HfVO₄ (space group No. 31) by DFT (PBE) -> calculated HOMO-LUMO gap 0.198 eV
CdHgZn₂S₄(11-20) slab (space group No. 156), 5.9 Å film by DFT (PBEsol) -> ionisation energy 6.0 eV
nickel bromide (space group No. 166), free-standing 2D crystal, 1 layer by DFT (LDA) -> magnetization M 0.7 μB per atom
InGa₃Te₂SeS, free-standing 2D crystal by hybrid DFT (HSE06) (remark: doubtful: it includes the strain energy of another functional's geometry) -> mixing energy relative to isostructural In₄Te₂SeS and Ga₄Te₂SeS sheets 18.83 meV per atom
wurtzite AlN (space group P63mc) by DFT (PBE) -> unit-cell edge length a 3.136 Å, length of lattice vector c 5.028 Å [experiment: a = 3.112, c = 4.982 Å (300 K)]
Mg₂PCl(11-20) slab (space group No. 187), 9.0 Å film by DFT (LDA) -> electron affinity (EA) 3.7 eV
ordered Mg₀.₅Zn₀.₅Se, (11-20)-oriented slab, about 8 Å thick, with Te for the outermost Se by PBE+D3(BJ) -> ionisation energy 5.7 eV
rutile hafnium oxide(100) slab, 4.8 Å film by HSE06@PBE -> electron affinity (EA) 2.9 eV [experiment: HfO2 (phase not stated): electron affinity 2.7 eV]
2H-tungsten ditelluride by HSE06@PBE -> calculated direct band gap 1.527 eV
MoOS(100) slab (space group No. 65), 10.4 Å film by MACE-MPA-0 (machine-learned potential) -> surface energy per unit area -0.3 J m⁻²
CoCdSb₂S₂ (space group No. 6) by DFT (LDA) -> unit-cell edge length a 5.159 Å, b-axis length 3.723 Å, length of lattice vector c 6.201 Å
titanium monoselenide (space group No. 62) by DFT (PBE) -> DOS within ~0.2 eV of E_F 0.521 states/eV per atom